- Sr3SnSeS3 in Pmn21: a calculation of effective masses (r²SCAN on HSE06's structure, without spin-orbit coupling) distance from the holes' edge to the other spin's 0.00 eV, mean mass of the heavier carrier in r2SCAN 0.22 mₑ